AgLiRuSc3 in I4/mmm, tetragonal / LDA (remark: doubtful: it includes the strain energy of another functional's geometry) / mixing energy relative to Sc3RuAg2 and Sc3RuLi2 in the P4/mmm structure -41.17 meV per atom